compound	symmetry	theory	bulk modulus [GPa]
Zr2Te3	C2/m	r2SCAN+rVV10	56